First-principles data

GeVTe6 (C2/m); r²SCAN; bulk modulus 16 GPa
SrLaFeSnO₆ (Pc, monoclinic); r2SCAN+U; bulk modulus 168 GPa